First-principles data

Si substituting for Co at the B20 CoSi(001)/Ti-terminated TiN(111) coincidence interface, most stable site, one antisite atom per 1.15 nm², matched at 6:15 surface cells, rotated by 0°, TiN strained by 1.5% and -2.4% by r²SCAN (remark: an idealized interface, with no sites tried inside the TiN; the host has moments that may be an artifact; the interface was relaxed in a higher electronic state) -> nearest-neighbour Si-Si distance of the antisite atom 2.30 Å, nearest-neighbour Si-Co distance of the antisite atom 2.35 Å, nearest-neighbour Si-Ti distance of the antisite atom 2.48 Å, Bader charge on the Si antisite atom -0.34 e, Si-antisite magnetic moment (Hirshfeld) 0.00 Bohr magnetons, site volume of the Si antisite atom by Voronoi analysis 12.2 Å3